{"formula": "hexagonal close-packed elemental ruthenium", "case": "diffusion of interstitial oxygen, path: the lowest for long-range travel along one line", "xc": "DFT (PBEsol)", "migration barrier [eV]": 1.06}
{"formula": "rock-salt titanium(III) nitride", "case": "zirconium–vacancy pair moving on the titanium sublattice, path: the lowest for long-range travel", "xc": "DFT (PBEsol)", "remark": "not checked against measurements", "migration barrier [eV]": 4.59, "migration volume (positive if pressure raises the barrier) [Å³]": 3.8, "slope of the migration barrier with tensile biaxial strain in the (001) plane (minimum over orientations) [meV/%]": -318, "slope of the migration barrier with tensile biaxial strain in the (001) plane (maximum over orientations) [meV/%]": -12, "slope of the migration barrier with tensile strain under uniaxial stress along [100] (minimum over orientations) [meV/%]": -133, "slope of the migration barrier with tensile strain under uniaxial stress along [100] (maximum over orientations) [meV/%]": 122}
{"formula": "copper dialuminide (CuAl2)", "sg": "I4/mcm, No. 140", "case": "Vac_Al center", "xc": "DFT (PBEsol)", "remark": "the same calculation in r2SCAN missed its lab check on diffusion in compounds", "migration barrier (in the basal plane) [eV]": 0.56, "activation energy of diffusion, formation plus migration (in the basal plane, stoichiometric crystal at 300 °C) [eV]": 1.90, "migration barrier (along c) [eV]": 0.56, "activation energy of diffusion, formation plus migration (along c, stoichiometric crystal at 300 °C) [eV]": 1.90}
{"formula": "Al-Ca compound Al4Ca", "sg": "I4/mmm, No. 139", "case": "Vac_Al center", "xc": "RPBE", "remark": "the same calculation in r2SCAN missed its lab check on diffusion in compounds", "migration barrier (in the basal plane) [eV]": 0.09, "activation energy of diffusion, formation plus migration (in the basal plane, stoichiometric crystal at 300 °C) [eV]": 0.69, "migration barrier (along c) [eV]": 0.21, "activation energy of diffusion, formation plus migration (along c, stoichiometric crystal at 300 °C) [eV]": 0.81}
{"formula": "Ru_ad on Ru/Si-terminated RuSi(211) (CsCl type)", "case": "ideal truncation of the bulk crystal", "xc": "DFT (PBEsol)", "remark": "the same calculation in r2SCAN missed its lab check on pure metals' adatoms; its lowest form is Ru on Si's site plus Si adatom; a lower path may exist; uses lower magnetic states in which it wasn't relaxed; this ideal face wouldn't be stable in equilibrium", "migration barrier (across [01-1]) [eV]": 1.93, "activation energy of diffusion, formation plus migration (across [01-1], stoichiometric crystal at 300 °C) [eV]": 3.88, "migration barrier counted from the lowest metastable state on its path (across [01-1]) [eV]": 1.69}
{"formula": "nickel adatom on the Al termination of CsCl-type NiAl(100)", "case": "non-reconstructed surface, lowest-γ termination", "xc": "RPBE", "remark": "the same calculation in r2SCAN missed its lab check on pure metals' adatoms; this ideal face wouldn't be stable in equilibrium", "migration barrier [eV]": 0.86}
{"formula": "titanium disilicide (TiSi2)", "sg": "Fddd, No. 70", "case": "vacancy-mediated migration of tungsten, Ti-site substitutional–vacancy pair, vacancy also on the Ti site, a shortest and c longest axis", "xc": "RPBE on r2SCAN geometries", "remark": "not checked against measurements; activation energies built on it missed their lab check", "migration barrier (in all three dimensions) [eV]": 5.18, "top of the highest hop in which the guest moves (above the lowest guest-vacancy pair) [eV]": 5.18}
{"formula": "zirconium(IV) carbide (ZrC)", "sg": "Fm-3m, No. 225", "case": "vacancy-mediated migration of copper, replacing carbon, with a carbon-site vacancy as its partner", "xc": "RPBE on r2SCAN geometries", "remark": "not checked against measurements; activation energies built on it missed their lab check", "migration barrier (in all three dimensions) [eV]": 2.81, "top of the highest hop in which the guest moves (above the lowest guest-vacancy pair) [eV]": 1.44}